Computed values

H4CoO2Br2 (C2/m), S substituting for Br, 1 in 6
functional: PBEsol
total spin moment per cell: 6 μ_B
largest local magnetic moment (spin contribution): 2.419 μ_B

TaOCl2Br (C2/m), neutral Ta vacancy, 30-atom cell
functional: r2SCAN+D3(BJ)
total spin moment per cell: 1 μ_B
largest local magnetic moment (spin contribution): 0.186 μ_B

zinc-blende InP (F-43m), Ni substituting for In, 1 in 16
functional: optB88-vdW
remark: doubtful: the moment doesn't fit the electron count, so bands are partly filled on this k-mesh
total spin moment per cell: 1.888 μ_B
largest local magnetic moment (spin contribution): 0.895 μ_B

Mg2SiO4 (P-3m1), Ag_Si defect, 1 in 4
functional: r²SCAN
total spin moment per cell: 0.999 μ_B
largest local magnetic moment (spin contribution): 0.629 μ_B

monoclinic LaTaO4 (P21/c), Pb substituting for Ta, 25% Pb
functional: r2SCAN+rVV10
total spin moment per cell: 1 μ_B
largest local magnetic moment (spin contribution): 0.415 μ_B

tetragonal MoBaO4, Ni_Mo defect, 1 in 4
functional: WC
total spin moment per cell: 4 μ_B
largest local magnetic moment (spin contribution): 1.392 μ_B

SnInAgTe4 (I-4), Nb_Sn defect, 1 in 5
functional: LDA
remark: doubtful: the moment doesn't fit the electron count, so bands are partly filled on this k-mesh
total spin moment per cell: 0.858 μ_B
largest local magnetic moment (spin contribution): 0.451 μ_B

KBa2O6I (R-3), neutral K-on-Ba antisite, 30-atom cell
functional: PBEsol
total spin moment per cell: 0.939 μ_B
largest local magnetic moment (spin contribution): 0.105 μ_B

CaBi2S4, neutral Bi vacancy in a sheet, 28-atom cell
functional: LDA
total spin moment per cell: 1 μ_B
largest local magnetic moment (spin contribution): 0.417 μ_B

low-pressure Mg3BN3, Fe_Mg defect (4-fold site), 1 in 18
functional: MVS
total spin moment per cell: 4.062 μ_B
largest local magnetic moment (spin contribution): 3.496 μ_B

LaSe2 (C2/m), Sb_Se defect (next to 4 La and 1 Se), 1 in 16
functional: HLE17
total spin moment per cell: 1 μ_B
largest local magnetic moment (spin contribution): 0.290 μ_B

BeSr3N2O (P4/mmm), Li_Be defect, 1 in 4
functional: PBEsol
remark: doubtful: the moment doesn't fit the electron count, so bands are partly filled on this k-mesh
total spin moment per cell: 0.555 μ_B
largest local magnetic moment (spin contribution): 0.111 μ_B